First-principles data

formula	symmetry	theory	formation energy [eV/atom]
YTa3N6	P21/c	r²SCAN	-1.4
CdZnSn$_{2}$Sb$_{4}$	I$\bar{4}$2m, #121	r2SCAN+rVV10	-0.1
SrCo$_{2}$NbN$_{3}$	P1, #1	r²SCAN	-0.5
Bi	R$\bar{3}$m, #166	r2SCAN+rVV10	0.0
Cs$_{6}$InSb$_{3}$	P2$_{1}$/m, #11	r2SCAN+rVV10	-0.6
Pd$_{3}$SnO$_{5}$	C2/c, #15	r2SCAN+rVV10	-0.8
WSi$_{3}$	I4/mmm, #139	r²SCAN	0.1
Ta$_{3}$CN	P3m1, #156	r²SCAN	-0.8
CaAg$_{2}$HfO$_{4}$	P2, #3	r²SCAN	-2.3
KLiMg$_{2}$Sb$_{2}$	P$\bar{3}$m1, #164	HSEsol	-0.6
Gd$_{2}$Ni$_{2}$O$_{5}$	P$\bar{1}$, #2	r2SCAN+U	-2.6
Ca$_{3}$O$_{2}$	P$\bar{3}$, #147	r²SCAN	-2.5
Y10TiB16O3	P-3m1	r²SCAN	-1.2
TiGeRuO6	Pmn21	r²SCAN	-2.1
Mn7Ga3Al2	P4/mmm	r²SCAN	-0.2
Tm5ZrMnCo9Si2	P3m1	r²SCAN	-0.3
Be4P2S	I-4m2	r²SCAN	-0.6
Cd$_{2}$Zn$_{3}$O$_{5}$	P2$_{1}$, #4	r²SCAN	-1.4
SnMo3SiN5	P-3	r2SCAN+rVV10	-0.7
CdOI2	I4/mmm	r2SCAN+rVV10	-0.4
Cu$_{3}$VO$_{6}$	P2$_{1}$/c, #14	r²SCAN	-1.3
ZnScO	R$\bar{3}$, #148	r²SCAN	-2.2
Na2CoFeO6	C2/m	r²SCAN	-1.3
Pt$_{3}$P$_{4}$	Cc, #9	r2SCAN+rVV10	-0.7